## KLi2F3 (Immm, No. 71), -0.8% biaxial strain in the (010) plane
rSCAN results
theoretical bandgap: 8.1 eV

## Mo6RhAg (Pm-3, No. 200)
BEEF-vdW results
cell volume per atom: 16 A^3/atom

## WMoTiC3 (P-6, No. 174)
GGA-PBEsol results
formation energy per atom: -0.2 eV per atom

## AgCd2GaSeS3 (Cm, No. 8)
r²SCAN results
formation energy per atom: -0.7 eV per atom